Calculated properties

Cl_W substitutional defect at the coincidence-site interface of tetragonal-phase WSi2(110) and Ti-terminated TiN(111), 0.71 nm² of interface per solute atom, surface cell ratio 4:9, relative rotation 0.2°, residual TiN strain 1.2% / 0.4% by DFT (r2SCAN) (remark: not checked against measurements; an idealized interface, with no sites tried inside the TiN; the conductor would break within itself first) => surface segregation energy from a substitutional site in bulk WSi2 to the TiN fracture surface (negative if favorable) -8.80 eV